HSE06 on r2SCAN geometries gives an O atom (bonded to 2 In, 1 Ga and 1 Zn; 3.41 Å from the defect) at an O vacancy (charge 0; the missing O was bonded to 3 In and 1 Ga; nearest metals In at 1.7 Å, Ga at 1.8 Å, In at 2.4 Å, In at 2.6 Å and Zn at 3.3 Å) in low-density amorphous structure of InGaZnO4 at 5.53 grams per cubic centimetre (remark: such values missed their lab check; a learned potential made the glass; the sign means little, as η is near 1) a ¹⁷O QCC (C_Q) of 1.53 MHz.